Simulation summary

compound & space group & method & remark & ΔH$_f$ [eV per atom] \\
\hline
Ba2SrO3 & Immm & GGA-PBEsol & - & -2.69 \\
HfRhCuSn & #216 & r²SCAN & - & -0.53 \\
ZnPbSb2 & No. 122 & HSE & - & -0.02 \\
BaGa2B2O7 & R32 & MS-PBEl & doubtful: it includes the strain energy of another functional's geometry & -2.30 \\
Ga$_8$TeSe$_7$ & #156 & PBEsol+D3 & doubtful: it includes the strain energy of another functional's geometry & -0.53 \\
Sc$_2$AuGa$_3$ & #156 & r²SCAN & - & -0.75 \\
ZrNiZnAl & #187 & SevenNet-0 (machine-learned potential) & - & -0.47 \\
Ba$_2$PtZnN & #123 & GGA-PBEsol & - & -0.45 \\